α-quartz SiO₂(0001) slab terminated with 9.7 fluorine atoms per nm², etch step (*O)SiF3 + *Si-F → *O-*Si + SiF4(g) (SiF4 leaving, with a neighbour's F; once the site has reacted with 1 HF), cell area 1.44 nm² / HSE06-D3(BJ)//r²SCAN+rVV10 with a ωB97M-V cluster correction (remark: r2SCAN+rVV10 missed its lab check on barriers) / activation energy E_a: 2.98 eV / E_a,rev (from adsorbed products): 0.68 eV
(110)-oriented silicon in which every top surface atom carries one H atom, etch step (*Si)(*SiH)2SiH + I(g) → (*Si)(*SiH)2Si• + HI(g) (I• taking H), cell area 1.25 nm² / r²SCAN+rVV10 (remark: this method missed its lab check on barriers; a barrierless path may exist; no saddle was found; semilocal DFT tends to lower or remove radicals' barriers) / E_a (from the adsorbed state): 0.56 eV
fluorinated monoclinic HfO2(-111), with 18.3 F per nm², ligand transfer F* + AlCl2(CH3) → Cl* + AlFCl(CH3), which hands Cl to a top Hf atom (originally bonded to 5 F and 3 O), 1.31 nm² cell / RPBE//r²SCAN+rVV10 (remark: r2SCAN+rVV10 missed its lab check on barriers; a higher saddle may lie on the way; a lower path may exist; other bonds change too; the barrier may be largely the molecule's release from another site; the starting site has a lower form; the surface is metastable, as it has a lower form) / E_a from the adsorbed state: 1.91 eV / transition state energy with respect to the separated reactants: 1.96 eV / reverse activation barrier relative to an intermediate: 0.14 eV
otherwise chlorine-covered germanium (001)-(2×1) surface, reaction Si3H8(g) → SiH(SiH3)2* + H* (dissociative adsorption) at the two atoms of one dimer (bare Ge and bare Ge), 2.56 nm² supercell / HSE06-D3(BJ)//r²SCAN+rVV10 with a ωB97M-V cluster correction (remark: r2SCAN+rVV10 missed its lab check on barriers) / E_a from the adsorbed state: 0.75 eV / E_TS relative to separated reactants: -0.24 eV / reverse activation energy: 1.75 eV / energetic span of the reaction path (largest rise from any state to a later one): 0.75 eV